First-principles data

When a surface O atom (bonded to 3 Al, and to Ti of the adsorbate; 0.5 Å below the adsorbate-free surface's top heavy atom) beside intact adsorbed TiCl4 on clean a-Al2O3 slab (coverage 0.90 per nm²) is calculated with PBEsol ΔSCF on r2SCAN+rVV10 geometries (remark: its lab check passed, but had no case like this; one small patch, and a learned potential made the glass; at best metastable, as a reacted form is lower), the E_B(O 1s) (adsorbate-free surface E_vac = 0, calibrated to one experimental line) is 537.02 eV and the XPS chemical shift of O 1s from the substrate component is 0.13 eV.